Computed values

the reaction AlClF* → AlF* + Cl* on Al/Co-terminated CoAl(110) was studied in harmonic transition-state theory on RPBE//rev-vdW-DF2, where its base-10 logarithm of the forward reaction rate constant in s⁻¹ at 200 °C equals 9.8, its base-10 logarithm of the forward reaction rate constant in s⁻¹ at 300 °C equals 10.3, its base-10 logarithm of the forward reaction rate constant in s⁻¹ at 400 °C equals 10.6 and its log10 of the reverse rate coefficient in s⁻¹ per surface site at 300 °C, for unit coverages of the reacting species equals 9.1.

loss of one H from BH$_2$OC(CH$_3$)(CHC(CH$_3$)(O))* to form BHOC(CH$_3$)(CHC(CH$_3$)(O))* and H* on ruthenium (10$\bar{1}$5) was studied in harmonic transition-state theory on r2SCAN+rVV10//rev-vdW-DF2 (remark: the same calculation in rev-vdW-DF2 missed its lab check on barriers), where its base-10 logarithm of the forward reaction rate constant in s⁻¹ at 200 °C equals 12.9, its base-10 logarithm of the forward reaction rate constant in s⁻¹ at 300 °C equals 13.0, its base-10 logarithm of the forward reaction rate constant in s⁻¹ at 400 °C equals 13.1, its log10 of the reverse rate coefficient in s⁻¹ per surface site at 300 °C, for unit coverages of the reacting species equals 8.6 and its log10 of the reactive sticking coefficient at 300 °C equals 0.0.

Within harmonic transition-state theory on r2SCAN+rVV10//rev-vdW-DF2, the reaction (Cp)* → cyclo[CCHCHCHCH]* + H* on Hf/N-terminated HfN(100) (remark: the same calculation in rev-vdW-DF2 missed its lab check on barriers; the program warned about an electronic state) is found to have a base-10 logarithm of the forward reaction rate constant in s⁻¹ at 200 °C of -2.3, a base-10 logarithm of the forward reaction rate constant in s⁻¹ at 300 °C of 0.2, a base-10 logarithm of the forward reaction rate constant in s⁻¹ at 400 °C of 2.0 and a log10 of the reverse rate coefficient in s⁻¹ per surface site at 300 °C, for unit coverages of the reacting species of 0.0.

the dissociation of adsorbed CH$_2$C(CH$_2$)NH into adsorbed CH$_2$C(CH$_2$)N and H on Cu(111) was studied in harmonic transition-state theory on rev-vdW-DF2 (remark: this method missed its lab check on barriers), where its base-10 logarithm of the forward reaction rate constant in s⁻¹ at 200 °C equals -2.5, its base-10 logarithm of the forward reaction rate constant in s⁻¹ at 300 °C equals 0.3, its base-10 logarithm of the forward reaction rate constant in s⁻¹ at 400 °C equals 2.2 and its log10 of the reverse rate coefficient in s⁻¹ per surface site at 300 °C, for unit coverages of the reacting species equals 5.2.

bond scission in CH$_3$N* yielding CH$_2$N* + H* on hexagonal MoSi$_2$(10$\bar{1}$1) terminated by Si atoms was studied in harmonic transition-state theory on rev-vdW-DF2 (remark: this method missed its lab check on barriers), where its base-10 logarithm of the forward reaction rate constant in s⁻¹ at 200 °C equals 5.0, its base-10 logarithm of the forward reaction rate constant in s⁻¹ at 300 °C equals 6.4, its base-10 logarithm of the forward reaction rate constant in s⁻¹ at 400 °C equals 7.3 and its log10 of the reverse rate coefficient in s⁻¹ per surface site at 300 °C, for unit coverages of the reacting species equals 8.2.

the reaction CH2C(CH2)N* → CH2CN* + CH2* on Ni/Si-terminated NiSi(111) precovered with 13.0 Si per nm² (1.16 nm² cell) was studied in harmonic transition-state theory on r2SCAN+rVV10//rev-vdW-DF2 (remark: the same calculation in rev-vdW-DF2 missed its lab check on clean surfaces' barriers; the surface itself rearranges), where its base-10 logarithm of the forward reaction rate constant in s⁻¹ at 200 °C equals -14.8, its base-10 logarithm of the forward reaction rate constant in s⁻¹ at 300 °C equals -9.9, its base-10 logarithm of the forward reaction rate constant in s⁻¹ at 400 °C equals -6.5 and its log10 of the reverse rate coefficient in s⁻¹ per surface site at 300 °C, for unit coverages of the reacting species equals -9.8.

Within harmonic transition-state theory on RPBE//rev-vdW-DF2, the reaction AlClF2* → AlClF* + F* on Al-terminated RuAl(100) is found to have a base-10 logarithm of the forward reaction rate constant in s⁻¹ at 200 °C of 2.3, a base-10 logarithm of the forward reaction rate constant in s⁻¹ at 300 °C of 4.2, a base-10 logarithm of the forward reaction rate constant in s⁻¹ at 400 °C of 5.5, a log10 of the reverse rate coefficient in s⁻¹ per surface site at 300 °C, for unit coverages of the reacting species of 9.1 and a log10 of the reactive sticking coefficient at 300 °C of 0.0.

the reaction HMe-amd* → Me-amd* + H* on Al/Ni-terminated NiAl(110) (HMe-amd: N,N'-dimethylacetamidine, Me-amd: N,N'-dimethylacetamidinate) was studied in harmonic transition-state theory on rev-vdW-DF2 (remark: this method missed its lab check on barriers), where its base-10 logarithm of the forward reaction rate constant in s⁻¹ at 200 °C equals 10.6, its base-10 logarithm of the forward reaction rate constant in s⁻¹ at 300 °C equals 11.3, its base-10 logarithm of the forward reaction rate constant in s⁻¹ at 400 °C equals 11.8, its log10 of the reverse rate coefficient in s⁻¹ per surface site at 300 °C, for unit coverages of the reacting species equals 5.4 and its log10 of the reactive sticking coefficient at 300 °C equals 0.0.